{"formula": "monoclinic Ag₃In(PO₄)₂", "sg": "C2/m", "xc": "r²SCAN", "electron mass (normal to the bc plane) [m_e]": 0.40, "electron mass (along c) [m_e]": 0.43, "electron mass (along b) [m_e]": 0.52}
{"formula": "trigonal KNdCdCl₆", "sg": "P3̄1c", "xc": "r²SCAN+rVV10", "electron mass (in the ab plane) [m_e]": 0.95, "electron mass (along c) [m_e]": 12}
{"formula": "monoclinic Rb₂KRuF₆", "sg": "C2/m", "xc": "r²SCAN", "electron mass (along b) [m_e]": 9.9, "electron mass (along c) [m_e]": 19}
{"formula": "Na3Sc2TiS6", "sg": "C2/m", "xc": "r²SCAN", "electron mass (at 13° from a) [m_e]": 0.85, "electron mass (along b) [m_e]": 1.5, "electron mass (at 13° from the normal to the ab plane) [m_e]": 1.8}
{"formula": "orthorhombic C₄H₄Br₂O₂", "sg": "Pbca", "xc": "r²SCAN+rVV10", "electron mass (along c) [m_e]": 0.90, "electron mass (along a) [m_e]": 2.0, "electron mass (along b) [m_e]": 19}
{"formula": "trigonal LiAgSiF₆", "sg": "P3̄1c", "xc": "r²SCAN", "electron mass (in the ab plane) [m_e]": 0.70, "electron mass (along c) [m_e]": 0.61}
{"formula": "ZnCrAsO6", "sg": "P42nm", "xc": "r²SCAN+U", "electron mass (in the ab plane) [m_e]": 2.3, "electron mass (along c) [m_e]": 6.6}
{"formula": "orthorhombic BaS₂", "sg": "Immm", "xc": "r²SCAN+rVV10", "electron mass (along a) [m_e]": 0.15, "electron mass (along b) [m_e]": 0.82, "electron mass (along c) [m_e]": 27}
{"formula": "monoclinic CsAcTiS₄", "sg": "P2₁/m", "xc": "r²SCAN+rVV10", "electron mass (along b) [m_e]": 1.2, "electron mass (at 2° from c) [m_e]": 4.0, "electron mass (at 2° from the normal to the bc plane) [m_e]": 9.7}
{"formula": "tetragonal RbTl₄F₅", "sg": "I4/m", "xc": "r²SCAN", "electron mass (in the ab plane) [m_e]": 1.1, "electron mass (along c) [m_e]": 0.50}
{"formula": "SrPaNbO6", "sg": "P-31c", "xc": "r²SCAN", "electron mass (in the ab plane) [m_e]": 8.1}
{"formula": "orthorhombic Fe₂TiO₅", "sg": "Cmc2₁", "xc": "r²SCAN+U", "electron mass (along a) [m_e]": 9.9, "electron mass (along b) [m_e]": 31, "electron mass (along c) [m_e]": 41}
{"formula": "tetragonal Na₃WO₄Cl", "sg": "P4/nmm", "xc": "r²SCAN", "electron mass (in the ab plane) [m_e]": 0.80, "electron mass (along c) [m_e]": 0.62}
{"formula": "orthorhombic BaSrCdAsP", "sg": "Cmc2₁", "xc": "r²SCAN+rVV10", "electron mass (along c) [m_e]": 0.18, "electron mass (along b) [m_e]": 0.23, "electron mass (along a) [m_e]": 0.26}
{"formula": "triclinic Nd₄PdO₇", "sg": "P1̄", "xc": "r²SCAN", "electron mass (along c) [m_e]": 0.50, "electron mass (at 4° from [1−10]) [m_e]": 2.8}
{"formula": "tetragonal CaSnSi₄O₁₀", "sg": "P4/ncc", "xc": "r²SCAN", "electron mass (in the ab plane) [m_e]": 0.92, "electron mass (along c) [m_e]": 0.84}
{"formula": "triclinic MoO(SO₄)", "sg": "P1̄", "xc": "r²SCAN+U", "electron mass (along [011]) [m_e]": 0.39}
{"formula": "monoclinic K₃BiCl₆", "sg": "P2₁/c", "xc": "r²SCAN+rVV10", "electron mass (along b) [m_e]": 1.7, "electron mass (along a) [m_e]": 3.8, "electron mass (normal to the ab plane) [m_e]": 7.4}
{"formula": "Ba2VOF6", "sg": "Cc", "xc": "r²SCAN+U", "electron mass (along c) [m_e]": 1.2}
{"formula": "rhombohedral CsBi(SeO₄)₂", "sg": "R3̄", "xc": "r²SCAN", "electron mass (in the ab plane) [m_e]": 0.58, "electron mass (along c) [m_e]": 1.2}
{"formula": "trigonal W₃MoTe₄Se₄", "sg": "P3m1", "xc": "r²SCAN+rVV10", "electron mass (in the ab plane) [m_e]": 0.31}
{"formula": "trigonal NaTl₃W₂O₈", "sg": "P3̄m1", "xc": "r²SCAN", "electron mass (in the ab plane) [m_e]": 0.94, "electron mass (along c) [m_e]": 0.50}
{"formula": "rutile FeF₂", "sg": "P4₂/mnm", "xc": "r²SCAN+U", "electron mass (in the ab plane) [m_e]": 0.56, "electron mass (along c) [m_e]": 0.48}
{"formula": "tetragonal MgGa₂SiN₄", "sg": "I4̄2m", "xc": "r²SCAN", "electron mass (in the ab plane) [m_e]": 0.27, "electron mass (along c) [m_e]": 0.31}
{"formula": "trigonal Rb₃AgPu₂O₉", "sg": "P3̄m1", "xc": "r²SCAN", "electron mass (in the ab plane) [m_e]": 3.4, "electron mass (along c) [m_e]": 12}
{"formula": "triclinic BaBeNpN₃", "sg": "P1̄", "xc": "r²SCAN", "electron mass (at 5° from [1−11]) [m_e]": 0.66, "electron mass (at 18° from a) [m_e]": 1.1, "electron mass (at 5° from [011]) [m_e]": 2.4}
{"formula": "tetragonal Eu₂ZnO₂BrCl", "sg": "I4mm", "xc": "r²SCAN", "electron mass (in the ab plane) [m_e]": 0.37, "electron mass (along c) [m_e]": 0.62}
{"formula": "trigonal Cs₂RbBi₂Cl₉", "sg": "P321", "xc": "r²SCAN+rVV10", "electron mass (in the ab plane) [m_e]": 0.60, "electron mass (along c) [m_e]": 1.3}
{"formula": "tetragonal ordered SrTe₀.₅S₀.₅", "sg": "P4/mmm", "xc": "r²SCAN+rVV10", "electron mass (in the ab plane) [m_e]": 0.28, "electron mass (along c) [m_e]": 1.1}
{"formula": "rhombohedral AgTaO₃", "sg": "R3̄", "xc": "r²SCAN", "electron mass (in the ab plane) [m_e]": 1.8, "electron mass (along c) [m_e]": 0.43}
{"formula": "monoclinic TlSrTaS₄", "sg": "P2₁/m", "xc": "r²SCAN+rVV10", "electron mass (along b) [m_e]": 0.63, "electron mass (at 18° from [10−1]) [m_e]": 1.0, "electron mass (at 5° from [101]) [m_e]": 4.9}
{"formula": "rhombohedral GaGeSe", "sg": "R3̄m", "xc": "r²SCAN+rVV10", "electron mass (in the ab plane) [m_e]": 0.13, "electron mass (along c) [m_e]": 0.088}